Calculated properties

Formula; System; Functional; Remark; Oxygen-17 quadrupolar coupling C_Q [MHz]
amorphous InGaZnO4 (cooled at 270 K/ps); "O atom (bonded to 3 In and 1 Ga; 3.36 Å from the defect) at an O vacancy (charge 0; the missing O was bonded to 2 In and 1 Ga; nearest metals Ga at 1.7 Å, In at 2.0 Å, In at 2.5 Å, Zn at 2.9 Å and In at 3.0 Å)"; LAK on r2SCAN geometries; "such values missed their lab check; a learned potential made the glass"; 1.86